DFT results

Task: estimate the LDA against the same mixture relaxed again result for Hf₅TaN₆ (C2/m) (compare: mixture).
Answer: LDA decomposition energy (compound minus competing-phase mixture) 53 meV atom⁻¹

Task: estimate the LDA against the same mixture relaxed again result for LaRuGe (P4/nmm) (compare: mixture).
Answer: LDA decomposition energy (compound minus competing-phase mixture) -27 meV atom⁻¹

Q: What does LDA against the same mixture relaxed again give for Ta2CuGa3 (P63/mmc) (compare: mixture)?
A: The LDA decomposition energy (compound minus competing-phase mixture) is -16 meV atom⁻¹.

Task: estimate the LDA against the same mixture relaxed again result for pyrochlore-type PbTcO₃ (compare: mixture).
Answer: LDA decomposition energy (compound minus competing-phase mixture) 40 meV atom⁻¹

Task: estimate the LDA against the same mixture relaxed again result for CaZrGe₂O₇ (C2) (compare: mixture).
Answer: LDA decomposition energy (compound minus competing-phase mixture) 56 meV atom⁻¹

Q: What does LDA against the same mixture relaxed again give for Rh₂SnAs (P2₁/c) (compare: mixture)?
A: The LDA decomposition energy (compound minus competing-phase mixture) is -80 meV atom⁻¹.

Task: estimate the LDA against the same mixture relaxed again result for Ti₇AgAl₂₄ (P4/mmm) (compare: mixture).
Answer: LDA decomposition energy (compound minus competing-phase mixture) 23 meV atom⁻¹

Q: What does LDA against the same mixture relaxed again give for ZrIrZn (Cmcm) (compare: mixture)?
A: The LDA decomposition energy (compound minus competing-phase mixture) is -111 meV atom⁻¹.

Q: What does LDA against the same mixture relaxed again give for Cu₃Nb₂O₈ (P1̄) (compare: mixture)?
A: The LDA decomposition energy (compound minus competing-phase mixture) is 76 meV atom⁻¹.

Q: What does LDA against the same mixture relaxed again give for Zr₆CoAs₂ (P6̄2m) (compare: mixture)?
A: The LDA decomposition energy (compound minus competing-phase mixture) is -36 meV atom⁻¹.

Q: What does LDA against the same mixture relaxed again give for Ba₂Co(PO₄)₂ (P2₁/c) (compare: mixture)?
A: The LDA decomposition energy (compound minus competing-phase mixture) is 56 meV atom⁻¹.

Q: What does LDA against the same mixture relaxed again give for Zr₄CoCu (P4/mcc) (compare: mixture)?
A: The LDA decomposition energy (compound minus competing-phase mixture) is -60 meV atom⁻¹.

Q: What does LDA against the same mixture relaxed again give for TiW₃ (Fm3̄m) (compare: mixture)?
A: The LDA decomposition energy (compound minus competing-phase mixture) is 19 meV atom⁻¹.

Q: What does LDA against the same mixture relaxed again give for La₃SiN (Pnma) (compare: mixture)?
A: The LDA decomposition energy (compound minus competing-phase mixture) is 24 meV atom⁻¹.

Task: estimate the LDA against the same mixture relaxed again result for Y₃HfIr₄ (P4/mmm) (compare: mixture).
Answer: LDA decomposition energy (compound minus competing-phase mixture) 4 meV atom⁻¹

Task: estimate the LDA against the same mixture relaxed again result for Th5OsPt4 (I4/m) (compare: mixture).
Answer: LDA decomposition energy (compound minus competing-phase mixture) 15 meV atom⁻¹